C8H20Cu4N2O18P4 (space group P-1)
functional: r2SCAN+rVV10
volume: 9 Å3/atom

YNi7O12 (space group Im-3)
functional: HSE06 hybrid DFT
calculated electronic band gap: 0.0 eV

Ca2CoRu3Ge4 (space group P-4m2)
functional: r2SCAN meta-GGA
mean net atomic charge of Ca from Bader analysis: 1.43 e
mean net atomic charge of Co from Bader analysis: -0.17 e
mean net atomic charge of Ru from Bader analysis: -0.56 e
mean net atomic charge of Ge from Bader analysis: -0.25 e

SrRh2Si (space group Pmmn, no. 59)
functional: r2SCAN meta-GGA
unscreened free-carrier plasma energy ħω_p: 3.06 eV
lowest unscreened intraband plasma energy over electric-field directions: 2.03 eV
lowest plasmon excitation energy: 12.44 eV
plasmonic quality factor −ε_1/ε_2 at 633 nm: 0.05
fraction of incident sunlight absorbed by an opaque specimen: 48 %
visible light transmittance of a 10 nm film: 31 %